Calculated properties

* trigonal Zn₅HgSe₆ (P3m1): r2SCAN+rVV10 electron effective mass m* 0.10 mₑ
* rhombohedral WY₆O₁₂ (R3̄), [0001] axis strained uniaxially by +2.4%: HSE06 theoretical band gap 4.74 eV
* trigonal ZrAg (P3̄m1): r2SCAN ρλ product along [001] 25.43 10⁻¹⁶ Ω m²
* monoclinic BiSb₃O₈ (C2): PBEsol (remark: doubtful) direction-averaged hole mass m_h (harmonic mean) 2.973 mₑ
* trigonal Be₂Hg₂SSe₃ (P3m1): PBEsol C44 11.25 GPa, VRH Poisson's ratio 0.361, longitudinal acoustic velocity (polycrystalline average) 3.626 km/s, speed of sound (shear waves, polycrystal) 1.690 km/s, θ_D^el 203.4 K
* monoclinic RuMgO₄Cl (C2/m): PBEsol ΔH_f -1.24 eV/atom
* trigonal PtLiRbF₆ (P312): r2SCAN+SOC ΔH_f -2.36 eV/atom
* monoclinic Cu₃KRb₂Cl₆ (C2/m): PBEsol arithmetic mean of the Voigt and Reuss shear moduli 1.30 GPa, Hill-averaged Young's modulus 3.74 GPa, highest zone-center phonon frequency of the computed cell 426.5 cm⁻¹, ΔH_mix relative to KCuCl₂ (R3̄m) and RbCuCl₂ (R3̄m) 0.385 meV per atom, VRH Poisson's ratio 0.439, longitudinal acoustic velocity (polycrystalline average) 2.320 km/s
* tetragonal Cu₂LiY₃ (P4/mmm): r2SCAN ρλ product along [001] 18.19 10⁻¹⁶ Ω m²
* tetragonal InScN₂ (I4₁/amd): r2SCAN ΔH_f -1.04 eV/atom
* tetragonal Ga₂Sc₄N (I4/mmm): HSE06 average DOS within approximately ±0.2 eV of the Fermi level 0.377 states/eV per atom
* orthorhombic Ni₂Nb₃Ta (Amm2), biaxially strained by -2.4% in the (100) plane, cell otherwise fixed: BEEF-vdW average DOS within approximately ±0.2 eV of the Fermi level 0.803 states/eV per atom, E_strain 24.48 meV per atom, half-trace of the in-plane stress tensor (compression negative) -10.36 GPa
* rhombohedral Bi₂Pb₃S₆ (R3̄m): r2SCAN+rVV10+SOC theoretical band gap 0.40 eV
* trigonal ReZrSe₃Te (P3m1), pressure: 4 GPa: rVV10 average DOS within approximately ±0.2 eV of the Fermi level 0.770 states/eV per atom
* rhombohedral HfCl₂ (hafnium dichloride) (R3m): r2SCAN+D3(BJ) highest zone-center phonon frequency of the computed cell 312.4 cm⁻¹
* 3R-molybdenum diselenide, [0001] axis strained uniaxially by -2.4%: r2SCAN+D3(BJ) mean ε_trans 0.180 %